{"compound": "bromine-passivated (2×1) reconstruction of the silicon (001) surface, outside the reaction site", "system": "reaction SiH2Cl2(g) → SiHCl2* + H* (dissociative adsorption) at the two atoms of one dimer (bare Si and bare Si), cell cross-section 2.36 nm² parallel to the surface", "method": "rev-vdW-DF2//r2SCAN+rVV10", "remark": "not checked against measurements", "energy of adsorption before reaction, with negative values for bound states [eV]": -0.64, "reaction energy relative to the separated reactants [eV]": -1.99}
{"compound": "α-cristobalite SiO2(101) with 4.9 single silanols per nm²", "system": "reaction O-WF5* + NH3 → O-WF4(NH2)* + HF (co-reactant's ligand exchange; following O-H* + WF6 → O-WF5* + HF; the grafted W is bonded to one O of the surface), 1.63 nm² cell", "method": "ωB97M-V//r2SCAN+rVV10", "remark": "not checked against measurements", "energy of adsorption before reaction, with negative values for bound states [eV]": -0.81, "E(separated products, best site found) − E(separated reactants) [eV]": 0.27}